Calculated properties

At the LAK on r2SCAN geometries level, an O atom (bonded to 3 In and 1 Ga; 3.48 Å from the defect) at an O vacancy holding one H (charge -1; as H on metal; the missing O was bonded to 1 In, 1 Ga and 2 Zn; nearest metals Zn at 1.9 Å, Zn at 2.1 Å, In at 2.7 Å, Ga at 2.7 Å and Zn at 3.1 Å) in amorphous InGaZnO4 (remark: such values missed their lab check; a learned potential made the glass; metals trap two of the electrons, and in HSE06 such forms are almost never as stable as charge +1) shows a quadrupole coupling C_Q of ¹⁷O of 2.31 MHz.